Within rev-vdW-DF2, bond cleavage in Mo(NH3)F5* yielding Mo(NH3)F4* and F* on the Mo/N-terminated (001) facet of β-phase Mo2N is found to have a Mo-F distance in the transition state (breaking bond) of 2.62 Å, a magnitude of the transition state's imaginary frequency (rigid slab) of 167 cm-1, a net Bader charge on the adsorbate in the transition state of -1.43 e and a zero-point correction to the forward barrier of -0.03 eV.
Within LAK with a full core hole on r2SCAN geometries, a hydroxyl's O at interstitial H (charge +1) in amorphous indium zinc oxide with an atomic In:Zn ratio of 1:1 (remark: such values missed their lab check; a learned potential made the glass; some sites aren't minima in HSE06; most sites include a lasting rearrangement of the glass) is found to have an onset of the O K-edge absorption (where the cross-section reaches 0.25 Mb, with 1 eV broadening, calibrated to ZnO's measured peak, mean over the 3 sites where it's bonded to 1 In and 2 Zn) of 533.57 eV, an onset of the O K-edge absorption (where the cross-section reaches 0.25 Mb, with 1 eV broadening, calibrated to ZnO's measured peak, mean over the 3 sites where it's bonded to 3 Zn) of 533.40 eV, a centroid of the O K-edge absorption (over 528 to 548 eV, with 1 eV broadening, calibrated to ZnO's measured peak, mean over 15 sites) of 539.32 eV, a centroid of the O K-edge absorption (over 528 to 548 eV, with 1 eV broadening, calibrated to ZnO's measured peak, lowest of 15 sites) of 538.74 eV, a centroid of the O K-edge absorption (over 528 to 548 eV, with 1 eV broadening, calibrated to ZnO's measured peak, highest of 15 sites) of 539.71 eV and a scatter (1σ) of the centroid of the O K-edge absorption (over 15 sites) of 0.26 eV.
A surface Mo atom (bonded to 10 Mo, and to N of the adsorbate; level with the adsorbate-free surface's top heavy atom) beside reacted trisilylamine (split into H7NSi3 (on Mo) and 2 × H (on Mo)) on adsorbate-free Mo(110) (adsorbate coverage of 0.89 per nm²) was studied in PBEsol ΔSCF on r2SCAN+rVV10 geometries (remark: its lab check passed, but had no case like this; other products may be lower), where its core-level Mo 3d5/2 binding energy (from the Fermi level, calibrated to one measured line) equals 227.77 eV and its core-level Mo 3d5/2 binding-energy shift (relative to the substrate's own line) equals -0.12 eV.
Within HSE06 on r2SCAN geometries, an O atom (bonded to 1 In, 1 Ga and 2 Zn at 1.82 to 2.37 Å) in amorphous 1:2:1 indium-gallium-zinc oxide (non-defective cell, melt-quench realization 3) (remark: such values missed their lab check; a learned potential made the glass) is found to have a quadrupole coupling C_Q of ¹⁷O of 3.75 MHz.
Within r2SCAN+rVV10, the etch step *In + *OH + HCl(g) → *In-Cl + H2O(g) (HCl turning OH into H2O, with its Cl going to In; once the site has reacted with 1 HCl) on pristine amorphous InGaZnO4 surface (surface unit cell of 1.16 nm²) (remark: not checked against measurements; one patch of a glass that a learned potential made; the reference surface relaxed to a lower form) is found to have an activation barrier (from the adsorbed state) of 0.40 eV and a transition-state energy (relative to the separated reactants) of -0.29 eV.
An O atom (bonded to 1 Ga and 2 Zn; 2.51 Å from the defect) at an O vacancy (charge +2; the missing O was bonded to 1 In and 3 Zn; nearest metals Zn at 2.2 Å, In at 2.4 Å, Zn at 2.8 Å, Ga at 3.0 Å and Zn at 3.0 Å) in amorphous 1:3:6 indium-gallium-zinc oxide was studied in LAK on r2SCAN geometries (remark: such values missed their lab check; a learned potential made the glass), where its quadrupole coupling C_Q of ¹⁷O equals 3.16 MHz.
A surface O atom (bonded to H and Si, and to Ru of the adsorbate; donating an H bond to O; 0.1 Å below the adsorbate-free surface's top heavy atom) beside the adsorbed product of the step O-H* + Ru(EtCp)(dmpd) → O-Ru(dmpd)* + EtCpH (dmpd = 2,4-dimethylpentadienyl) on α-cristobalite SiO2(101) surface with 4.9 single silanol groups per nm² (adsorbate coverage of 0.61 per nm²) was studied in r2SCAN on r2SCAN+rVV10 geometries (remark: the product may have lower forms), where its Bader charge of O (ground state) equals -1.46 e and its Bader charge of O (with the core hole, counting its charge) equals -0.91 e.
Within r2SCAN, an O atom (bonded to 1 In and 2 Ga at 1.87 to 2.16 Å) in amorphous In-Ga-Zn oxide (In:Ga:Zn = 1:1:2) (defect-free, quenched sample 4) (remark: such values missed their lab check; a learned potential made the glass) is found to have a quadrupole coupling C_Q of ¹⁷O of 6.09 MHz and a field-gradient asymmetry η of 0.53.